Computed values

| Compound | Space group | Functional | Theoretical E_gap [eV] |
|---|---|---|---|
| Ba2CeZnSe5 | Cmc21 | DFT-HSE06 | 1.46 |
| K3MnPu2Se6 | C2/m | r2SCAN+rVV10 | 0.00 |